First-principles data

| Compound | Symmetry | Functional | Result |
|---|---|---|---|
| NbMoGe2 | Imm2 | r2SCAN+SOC | average volume per atom 17.0 A^3/atom |
| Ti3RuAl3Sn2 | P-62m | DFT (PBEsol) | electronic DOS in a window of about ±0.2 eV centered on the Fermi energy 0.749 states/eV per atom; Hill-averaged shear modulus G_H 47.01 GPa; modulus of elasticity (Hill average) 123.2 GPa; C11 155.6 GPa; C12 88.93 GPa; C13 78.37 GPa |
| KLiS | P-6m2 | hybrid DFT (HSE06) | calculated energy gap 3.59 eV |
| antimony nitride | C2/m | r2SCAN+D3(BJ) | calculated min. direct gap 2.042 eV |